First-principles data

rev-vdW-DF2//r2SCAN+rVV10 gives the reaction Ge2H6(g) → Ge2H5* + H* (dissociative adsorption) at two neighbouring atoms of a step's edge (bare Si and bare Si) on otherwise H-covered Si(001)-2×1 with unrebonded SB steps (4.73 nm² cell) (remark: r2SCAN+rVV10 missed its lab check on barriers; a barrierless path may exist; a spin crossing wasn't calculated) a forward reaction barrier from the adsorbed state of 0.07 eV, an energy of the transition state above the separated reactants of -0.47 eV, an activation energy for the back reaction of 2.14 eV and an overall reaction barrier, maximum energy rise from any state to a subsequent state of 0.07 eV.